compound	symmetry	theory	computed minimum direct band gap [eV]
LiYbAlF6	P-31c, No. 163	r²SCAN	0.25